Simulation summary

crystal	symmetry	system	theory	result
Ti2WPd3Ge3	Amm2	neutral Ge vacancy (next to 6 Pd, 2 Ti and 1 W), calculated in a cell of 36 atoms	DFT-HSE06	density of electronic states g(E) within roughly 0.4 eV on either side of the Fermi level 0.458 states/eV per atom
MgCd2S3	Cmc2_1	(010) face, 7.1 Å thick film	WC	calculated minimum direct band gap 2.292 eV
K2NiF4-type barium orthostannate	-	Sn-site Li, 1 in every 5 substituted	DFT-PBEsol	calculated widest band gap in the vicinity of the Fermi level 2.972 eV; calculated gap between the highest occupied and lowest unoccupied levels 0.000 eV
rhodium tribromide	-	Br-site Te in a sheet, 1 in every 24 substituted	HISS	calculated widest band gap in the vicinity of the Fermi level 2.390 eV; calculated gap between the highest occupied and lowest unoccupied levels 2.390 eV; net magnetic moment of the simulation cell (spin only) 1 μB; largest on-site spin moment 0.484 μB
MoPt6Ni5	Immm	-	DFT-PBEsol	atomic volume 13.2 Å³/atom
CoTeBr	Cm	-	BEEF-vdW	calculated widest band gap in the vicinity of the Fermi level 0.674 eV; calculated gap between the highest occupied and lowest unoccupied levels 0.674 eV
Ba2Pt6GaAs	R-3m	-	DFT-PBEsol	density of electronic states g(E) within roughly 0.4 eV on either side of the Fermi level 0.404 states/eV per atom
Ga2AlB2P5	Cm	Ga-site Cd (site 2 of 2), 1 in every 10 substituted	PET-OMat-S (machine-learned potential)	ΔE_sub 1.23 eV